Calculated properties

compound; space group; system; theory; result
ordered In0.25Al0.75N; Pmn21; temperature: 300, grain: 20; DFT-HSE06; c-axis κl at room temperature obtained by solving the BTE at the HSE06 level 83.68 W/mK
CoIn2Zn; P42/mnm; -; DFT-r2SCAN; incompressibility 90 GPa